Calculations on a Si dangling bond (backed by three O) with added Br near the interface of SiO2 on Si0.75Ge0.25(110) strained to Si (4.3 Å into the amorphous SiO2 from interface 2) with DFT-r2SCAN (remark: one site in one model; shallow levels aren't counted; a lower structure may be missing) yield a lowest-energy charge state over the entire Si₀.₇₅Ge₀.₂₅ bandgap of 0.00 e.
Calculations on B on Si's site near the interface of pseudomorphic Si0.75Ge0.25 on Si(001) (7.6 Å into the Si0.75Ge0.25 from interface 1) with DFT-HSE06 (remark: one site in one model; shallow levels aren't counted) yield a lowest-energy charge state over the entire Si₀.₇₅Ge₀.₂₅ bandgap of -1 e.